hexagonal La2O3 (P-3m1), vacancy of O next to interstitial H, charge -3, spin 1, on the O site with 4 La at a mean 2.39 Å, about C3v symmetry, nucleus: La with 6 O at 2.41 to 2.87 Å, 3.71 Å from the atom with the most spin by r²SCAN on HSE06 geometries (remark: hardly checked against measurements for such a metal; not fully relaxed; the orbital term is left out, and may be large; the isotropic part lacks core polarization) -> ¹³⁹La isotropic hyperfine coupling constant -85.1 MHz, ¹³⁹La dipolar hyperfine term A_dip (A∥ = A_iso + 2A_dip) 2.62 MHz